Calculated properties

crystal; space group; case; method; average DOS within approximately ±0.2 eV of the Fermi level [states/eV per atom]
BaZnSi; P63/mmc; +2.4% biaxial strain in the (10-10) plane, other dimensions held; MVS; 0.204